Simulation summary

Within GGA-PBEsol, OsRe3V4 in Im-3m is found to have a net spin moment of 0.00 Bohr magnetons per atom.
Within r2SCAN+rVV10, AlC2NSi2 in P3m1 is found to have a net spin moment of 0.00 Bohr magnetons per atom.
F4MnV in P2/m was studied in r2SCAN+U, where its calculated minimum direct energy gap equals 1.99 eV.
CaNb2O6(01-11) surface in P-3 was studied in r2SCAN+U, where its E_surf equals 0.67 J m⁻².
Within r²SCAN, Ge4NbTi in F222 is found to have a compression modulus of 136 GPa.
CaFeN in P4/mmm was studied in r²SCAN, where its cell volume per atom equals 15.7 Å^3/atom.
GaSc2Si in P21/m was studied in r²SCAN, where its phonon contribution to the resistivity at T = 300 K along the best-conducting axis equals 13.20 uOhm cm.
Zr5Al3 in I4/mcm was studied in GGA-PBEsol, where its cell volume per atom equals 20.0 Å^3/atom.
Within r2SCAN+rVV10, InSbS in Pbam is found to have a ρ of 5.21 g/cc, an energy above the lowest-energy combination of other phases of 25 meV atom⁻¹ and an atomisation energy per atom of 3.30 eV/atom.
AsSn2(01-11) surface in P-3m1 was studied in r2SCAN+rVV10, where its work function Φ equals 4.24 eV.
Within Boltzmann equation in r2SCAN, GdYAl2O6 in Pmn21 (temperature: 300) is found to have a ⟨Γ/ω⟩ (phonon BTE, r2SCAN, 300 K) of 1.72 % and a relative coherence contribution to the lattice thermal conductivity at 300 K (BTE, r2SCAN) of 7.50 %.
Within r²SCAN, IrPt2Se5Te in Pm is found to have a G-modulus of 28 GPa and a Young's modulus of elasticity of 73 GPa.
Ag2BeSiTe4 in I-4 was studied in HSE, where its calculated bandgap energy equals 1.78 eV.
LaMgN3Si in Cc was studied in HSE, where its net spin moment equals 0.00 Bohr magnetons per atom.
Ge4La3N11Ti2(11-1) surface in Pc was studied in r²SCAN (remark: may be polar), where its E_surf equals 1.47 J m⁻².
La7Mo7O30 in R-3 was studied in Boltzmann equation in r2SCAN+U, where its off-diagonal share of the phonon thermal conductivity at 300 K in an r2SCAN+U BTE calculation equals 24.10 % and its mean relative phonon linewidth at 300 K (BTE, r2SCAN+U) equals 2.60 %.
Within r²SCAN, NO4ScTi2 in Cmcm is found to have a formation energy of -3.12 eV/atom.
Within r2SCAN+rVV10, Be4SeS3 in P-43m is found to have a formation energy of -1.15 eV/atom.
Within r²SCAN, ordered Zr0.25Ti0.75(102) surface in Pmmn is found to have an E_surf of 1.89 J m⁻².
Pb2CuGaO4 in P21/c was studied in r2SCAN+U, where its ρ equals 8.21 g/cc and its energy above the lowest-energy combination of other phases equals 75 meV atom⁻¹.
Within GGA-PBEsol, HgIn in Pm-3m (wavelength: 633, thickness: 10) is found to have a b* value of -1, a chroma C* of 1, a flat-surface solar absorptance of 15 %, a T_vis (daylight, 10 nm thick film) of 16 %, a width of the photon-energy interval showing hyperbolic behaviour of 0.00 eV and a reflectance difference between polarizations at 633 nm of 0 points.
Within r²SCAN, F5RbTi in Imma is found to have a net spin moment of 0.00 Bohr magnetons per atom.
Y3Te2Se in P-3m1 was studied in r²SCAN, where its rms electron velocity at the Fermi level equals 5.91 10⁵ m/s, its a-axis plasma frequency equals 4.50 eV, its plasma frequency along the b axis equals 4.50 eV and its plasma frequency ω_p along c equals 4.31 eV.
Al4Cu3NdO12 in Im-3 was studied in r2SCAN+U, where its formation energy equals -2.42 eV/atom.